We ran DD-PBE0 on HSE06 geometries on the yttrium-boron pair (Y_Al–B_Al) in wurtzite aluminum nitride (charge state -1, total spin 1/2, point group approx. Cs) and found that its net spin on all the Al atoms is 0.28 electrons, its net spin on all the B atoms is 0.43 electrons, its net spin on all the N atoms is 0.27 electrons and its net spin on all the Y atoms is 0.02 electrons. We ran PBEsol on HSE06 geometries on the gallium-gallium pair (Ga_Al–Ga_Al) in alpha-alumina (charge state -1, total spin 1/2, approximate point group C1) (remark: this charge is never the stable one) and found that its net spin on all the Al atoms is 0.07 electrons, its net spin on all the Ga atoms is 0.37 electrons and its net spin on all the O atoms is 0.56 electrons. We ran PBEsol on HSE06 geometries on the yttrium-aluminum pair (Y_Zr–Al_Zr) in monoclinic zirconia (P21/c) (charge state -1, total spin 1/2, approximate point group C1) (remark: this charge is never the stable one) and found that its net spin on all the Al atoms is 0.00 electrons, its net spin on all the O atoms is 1.01 electrons, its net spin on all the Y atoms is 0.01 electrons and its net spin on all the Zr atoms is -0.01 electrons. We ran r2SCAN on HSE06 geometries on the nitrogen-aluminum pair (N_O–Al_Y) in cubic yttrium oxide (q = +2, S = 1/2, 6-fold coordinated Y site with a mean O–Y distance of 2.28 Å, approximate C1 symmetry) and found that its net spin on all the Al atoms is 0.00 electrons, its net spin on all the N atoms is 0.75 electrons, its net spin on all the O atoms is 0.24 electrons and its net spin on all the Y atoms is 0.01 electrons. When Al on Hf's site next to Sn on Hf's site in monoclinic HfO2 (P21/c) (charge 0, spin 1/2, about C1 symmetry) is calculated with HSE06 (remark: a lower, rearranged state exists), the net spin on all the Al atoms is -0.01 electrons, the net spin on all the Hf atoms is -0.01 electrons, the net spin on all the O atoms is 1.03 electrons and the net spin on all the Sn atoms is -0.01 electrons. When the tungsten-aluminum pair (W_Hf–Al_Hf) in ordered Hf0.5Zr0.5O2 (Pc) (polar orthorhombic structure, Hf and Zr in alternate (001) atomic planes, charge -1, spin quantum number 1, close to C1 point symmetry) is calculated with HSE06, the net spin on all the Al atoms is 0.00 electrons, the net spin on all the Hf atoms is 0.02 electrons, the net spin on all the O atoms is 0.41 electrons, the net spin on all the W atoms is 1.51 electrons and the net spin on all the Zr atoms is 0.06 electrons. When Al on Si's site next to Hf on Si's site in alpha-quartz SiO2 (P3221) (charge 0, spin 1/2, about C1 symmetry) is calculated with HSE06 (remark: HSE06, which gave the structure, may spread the hole too far), the net spin on all the Al atoms is -0.01 electrons, the net spin on all the Hf atoms is 0.00 electrons, the net spin on all the O atoms is 1.02 electrons and the net spin on all the Si atoms is 0.00 electrons. When Al on Si's site next to Al on Si's site in Si2N2O (Cmc21) (charge 0, spin 1, about C1 symmetry) is calculated with DD-PBE0 on HSE06 geometries, the net spin on all the Al atoms is -0.01 electrons, the net spin on all the N atoms is 1.89 electrons, the net spin on all the O atoms is 0.11 electrons and the net spin on all the Si atoms is 0.00 electrons. When the hydrogen-aluminum pair (H_i–Al_La) in hexagonal lanthanum oxide (P-3m1) (charge state 0, total spin 1/2, approximate point group C1) is calculated with DD-PBE0 on HSE06 geometries (remark: this charge is never the stable one; the cell is far too small for this state), the net spin on all the Al atoms is 0.00 electrons, the net spin on all the H atoms is 0.00 electrons, the net spin on all the La atoms is 0.55 electrons and the net spin on all the O atoms is 0.45 electrons. When the boron-aluminum pair (B_C–Al_Si) in 4H-silicon carbide (P63mc) (4H, charge state +1, S = 1/2, hexagonal Si and quasi-cubic C sites, approximately Cs symmetry) is calculated with PBEsol on HSE06 geometries (remark: this charge is never the stable one; probably depends on the cell's size), the net spin on all the Al atoms is 0.00 electrons, the net spin on all the B atoms is 0.12 electrons, the net spin on all the C atoms is 0.75 electrons and the net spin on all the Si atoms is 0.13 electrons. We ran PBEsol on HSE06 geometries on the hydrogen-aluminum pair (H_i–Al_Si) in zircon-type ZrSiO4 (charge state +1, total spin 1/2, approximate point group C1) and found that its net spin on all the Al atoms is 0.00 electrons, its net spin on all the H atoms is 0.00 electrons, its net spin on all the O atoms is 1.04 electrons, its net spin on all the Si atoms is -0.01 electrons and its net spin on all the Zr atoms is -0.03 electrons. We ran HSE06 on the gallium-aluminum pair (Ga_Sn–Al_Sn) in rutile tin dioxide (charge state -1, total spin 1/2, point group approx. Cs) and found that its net spin on all the Al atoms is -0.01 electrons, its net spin on all the Ga atoms is -0.01 electrons, its net spin on all the O atoms is 1.02 electrons and its net spin on all the Sn atoms is -0.01 electrons.